Simulation summary

| Formula | Space group | System | Theory | Remark | Result |
|---|---|---|---|---|---|
| [Ru(C$_{2}$H$_{3}$O$_{2}$)(H$_{2}$O)$_{5}$]+ in aqueous media | - | octahedral, singlet, ligand bound by 1 carboxyl O; ligand, in any protonation state: acetate | ωB97M-V/SMD//B3LYP-D4 with 12 explicit outer waters | - | total charge on the outer waters from IAO population analysis 0.28 e |
| Rh$_{4}$Pb$_{5}$ | Fmmm | r2SCAN structure, axes a < b < c | r²SCAN with spin–orbit coupling | - | average Fermi velocity 3.79 ×10⁵ m/s |
| Y-doped antipolar o-Hf$_{0.5}$Zr$_{0.5}$O$_{2}$ (Pbca), Y on 6.25% of cation sites, 1.56% compensating and 3.12% uncompensated V_O as fractions of O sites | - | stress-free, one quasi-random Hf15Zr15Y2O61 cell | DFT (PBEsol) | not checked against measurements | shortest lattice parameter of the pseudocubic cell 5.028 Å; pseudocubic lattice parameter b$_{pc}$, with a$_{pc}$ ≤ b$_{pc}$ ≤ c$_{pc}$ 5.062 Å; longest pseudocubic lattice parameter 5.242 Å |
| amorphous In$_{2}$O$_{3}$ | - | O atom (bonded to 3 In; to 4 In without the defect; 1.50 Å from the defect) at an O vacancy (charge +2; the missing O was bonded to 3 In; nearest metals In at 2.1 Å, In at 2.1 Å, In at 2.3 Å, In at 3.5 Å and In at 3.6 Å) | DFT (r2SCAN) | such values missed their lab check; a learned potential made the glass; includes a lasting rearrangement of the glass | electric quadrupole coupling constant C_Q of the O-17 nucleus 4.77 MHz; η$_{Q}$ 0.35 |
| a-SiO$_{2}$ with a surface OH coverage of 4.1 per nm² | - | full inhibitor layer of pinacolborane (bound by HBpin + H* → BC6H12O2* + H2), 1.45 nm² cell, 2.8 molecules per nm² | HSE06-D3(BJ)//r²SCAN+rVV10 | r2SCAN+rVV10 missed its lab check on layers' densities and losses; one patch of a glass that a learned potential made; sensitive to the site; the slab has a lower form; this layer may not form | mean ΔE$_{rxn}$ per molecule -1.28 eV; re-adsorption reaction energy of the least strongly bound molecule -0.90 eV |
| an O dangling bond (backed by two Al) with added H near the interface of amorphous Al2O3 on monolayer MoS2 | - | 2.1 Å into the amorphous Al2O3 from interface 2 | HSE06+D3(BJ) | one site in one model | net spin magnetic moment in charge state 0 0.00 Bohr magnetons |
| Ru monomer on Ir(100) | - | - | r²SCAN+rVV10 | - | minimum adatom–Ir distance in the ground-state adsorption geometry 2.53 Å; height above the topmost atom of the clean surface at the most stable adsorption site 1.67 Å; QTAIM (Bader) charge at the minimum-energy site 0.32 e; magnitude of the adatom's Hirshfeld magnetic moment (spin only) at the lowest-energy site 2.01 Bohr magnetons |
| amorphous InGaZnO4 | - | O atom (of a hydroxyl; neighbours Ga at 2.11 Å (which has 5 O), Zn at 2.11 Å (6 O), In at 2.19 Å (5 O); H at 0.969 Å; 0.97 Å from the defect) at interstitial H (charge +1; as a hydroxyl; nearest metals Ga at 2.6 Å, In at 2.6 Å, Zn at 2.6 Å, Zn at 2.9 Å and Ga at 3.2 Å) | r²SCAN with a full core hole | such values missed their lab check; a learned potential made the glass; includes a lasting rearrangement of the glass | oxygen K-edge absorption threshold shift ΔE relative to the same atom in the absence of the defect 1.81 eV; O K-edge absorption centroid shift relative to the same atom without the defect 0.81 eV |
| monolayer WSe$_{2}$ capped with one layer of H-MoSTe (inner S, central Mo, outer Te) in the AbA CbC arrangement | - | sites lettered from the bottom, anions in capitals, strained to a common lattice | rev-vdW-DF2 | not checked against measurements | potential step (top vacuum minus bottom vacuum) 1290.3 mV; interlayer shear phonon frequency with the layers treated as rigid 14.8 cm-1; interlayer breathing mode of rigid layers 26.3 cm-1 |
| fluorinated rutile SnO$_{2}$(110) slab with 9.3 surface F per nm² | - | reaction Sn* + 4 F* → Sn vacancy + SnF4(g) at a top Sn atom (originally bonded to 5 O and 1 F), 1.29 nm² cell | rev-vdW-DF2//r²SCAN+rVV10 | not checked against measurements; sensitive to the slab's thickness | E$_{des}$ of the etch product 4.69 eV |
| amorphous indium gallium zinc oxide with an atomic ratio of In:Ga:Zn = 10:1:1 | - | In atom (bonded to 5 O at 2.08 to 2.23 Å) (the higher in coupling of 2 such), defect-free, quenched sample 4 | HSE06 on r²SCAN geometries | such values missed their lab check, which had only other elements; a learned potential made the glass | ¹¹⁵In quadrupolar coupling constant C_Q 287 MHz |
| wurtzite AlN with Mg on 8.33% of the cation sites and Hf on 8.33% of the cation sites | - | (0001) film at -3% biaxial strain, one quasi-random Al40Mg4Hf4N48 cell, single domain | DFT (PBEsol) | the same calculation in r2SCAN+rVV10 missed its lab check | d$_{33}$,eff of a clamped film along the film normal 3.77 pm/V |
| Te⁺ + O⁻ ion-pair channel in gas-phase electron–TeO collisions | - | - | ωB97M-V//ωB97X-D3(BJ) | not checked against measurements | 0 K thermochemical threshold energy 11.09 eV |
| a shorted capacitor of wurtzite Al0.67Sc0.33N (0001) between Ti-ended TiN(111) electrodes | - | 12 cation planes thick, ordered alloy with zigzag chains of the rarer cation, rock-salt TiN strained to fit the film, abrupt single-domain model | PBEsol on r²SCAN+rVV10 geometries | the same calculation in HSE06 missed its lab check; the electrode is strained by up to 5.6% | n-type SBH (polarization away from the interface) 0.52 eV; electron Schottky barrier height with polarization pointing toward the interface 1.47 eV; hole injection barrier at the electrode from which the polarization points away 2.36 eV; hole barrier height for polarization directed toward the interface 1.41 eV |
| clean tungsten (110) surface | - | reaction Mo(NMe2)4 → Mo(NMe2)3* + NMe2* (Mo(NMe2)4 = tetrakis(dimethylamido)molybdenum), 1.13 nm² cell | RPBE//r²SCAN+rVV10 | not checked against measurements; other bonds change too | energy change of reaction from isolated reactants to adsorbed products -1.64 eV |
| reaction Mo(OH)* → Mo* + OH* on Mo/Si-terminated tetragonal MoSi2(110) | - | - | optB88-vdW//rev-vdW-DF2 | this method puts whole depositions too far uphill | ΔE$_{rxn}$ (species adsorbed separately) 0.63 eV |
| dissociation of adsorbed CH$_{3}$NC into adsorbed CH$_{2}$NC and H on Mo(111) | - | - | rev-vdW-DF2 | this method missed its lab check | E$_{a}$ from the adsorbed reactant 0.69 eV |
| metal–insulator–metal stack of a-HfO$_{2}$ between TaN(001) electrodes, with 4.8 more O atoms per nm² | - | - | DFT (PBEsol) | one small model of the interface | Bader electron transfer from oxide to electrode per interface area -5.42 per nm² |
| clean NiSi(010) (Pnma setting, b the shortest axis) | - | surface Ni atom (bonded to H and 4 Si, and to Si of the adsorbate; 0.2 Å above the adsorbate-free surface's top heavy atom) beside reacted trisilylamine (split into H7NSi3 (on Ni and Si), H (on Si) and H (on Ni)), coverage 0.89 per nm² | PBEsol ΔSCF on r²SCAN+rVV10 geometries | its lab check passed, but had no case like this; the thin slab distorts; the surface is metastable, as it has a lower form; its calibration, in a metal, may not carry over; other products may be lower | Ni 2p3/2 core-level binding energy relative to E$_{F}$ (calibrated against one experimental peak) 853.74 eV |
| fluorinated monoclinic ZrO2(-111), with 18.0 F per nm² | - | band of the Zr-F stretch of F bonded to Zr (6 modes per cell), 1.3 nm² cell | rev-vdW-DF2 | not checked against measurements | IR intensity per cell with the field normal to the surface 280 km/mol |
| a-Al$_{2}$O$_{3}$ with a surface OH coverage of 7.2 per nm² | - | W(CO)6 adsorbed, 1.11 nm² cell, gas at 10 Pa | transition-state theory on rev-vdW-DF2//r²SCAN+rVV10 | not checked against measurements; includes a surface proton's move; one patch of a glass that a learned potential made; the slab has a lower form | log10 θ$_{eq}$ of the intact molecule at 250 °C, neglecting reactions -8.4 |
| 3C-SiC crystal (F-43m) with 1.8×10²¹ tellurium atoms per cubic centimeter incorporated on 3.7% of its silicon sites | - | periodic array of neutral dopants, at the undoped r2SCAN lattice, site symmetry -43m, no spin-orbit coupling | LAK on r²SCAN geometries | not checked against measurements; another form is close in energy, and other methods may prefer it | E$_{F}$ − E$_{C}$ (undoped host with the same number of electrons in jellium) 1.052 eV |
| the gas-phase reaction Zr(nPr)(OMe)3 → ZrH(OMe)3 + propene | - | - | ωB97M(2)//PBE0-D3(BJ) | not checked against measurements | enthalpy of activation at 298 K (one step) 129.2 kJ/mol |
| gaseous FeMe2 | - | name: dimethyliron | binary-encounter-Bethe (BEB) theory on Hartree-Fock orbitals with an ωB97M-V threshold | not checked against measurements; Hartree-Fock's electronic state may differ from DFT's | k$_{ion}$ (Maxwellian electrons, k$_{BT}$ = 2 eV) 2.9e-16 m³/s; k$_{ion}$ (Maxwellian electrons, k$_{BT}$ = 3 eV) 2.2e-15 m³/s; k$_{ion}$ (Maxwellian electrons, k$_{BT}$ = 5 eV) 1.4e-14 m³/s; k$_{ion}$ (Maxwellian electrons, k$_{BT}$ = 10 eV) 7e-14 m³/s |